Computed values

BiSbSTe<sub>2</sub> (R3m), 2D form, N = 2 layers / r2SCAN+rVV10 / mean electron mass: 0.10 m_e
ZrSeTe (P-6m2), Sb<sub>Se</sub> center, 1 of 8 replaced / DFT-LDA (remark: doubtful: it includes the strain energy of another functional's geometry) / substitution energy: 1.78 eV
elemental thallium (P6<sub>3</sub>/mmc), neutral B<sub>i</sub> center, biaxially strained by -1% in the (0001) plane, cell of 36 atoms / GGA-PBE (remark: doubtful) / density of states within about 0.4 eV of the Fermi level: 0.445 states/eV per atom
BiIn<sub>2</sub>Ag<sub>3</sub>O<sub>6</sub> (C2/m) / SevenNet-0 (machine-learned potential) (remark: doubtful: the cell and its end members may not have kept one structure) / energy of mixing from AgInO2 and AgBiO2 in the R-3m structure: 4.663 meV/atom